| Formula | Case | Theory | Remark | Result |
|---|---|---|---|---|
| SnCl4 adsorbate on a bare m-ZrO2(-111) slab | molecular adsorption, coverage 0.75 nm⁻² | RPBE-D3//r2SCAN+rVV10 | not checked against measurements | E_ad (negative values indicate attraction to the surface) -1.96 eV |
| reaction Zr(CH3)2Cp2* → Zr(cyclo[CCHCHCHCH])(CH3)2(Cp)* + H* on Si-terminated ZrSi2(021) (axes c < a < b) | - | RPBE//rev-vdW-DF2 | this method puts whole depositions too far uphill | ΔE of reaction with adsorbates at infinite separation -0.15 eV |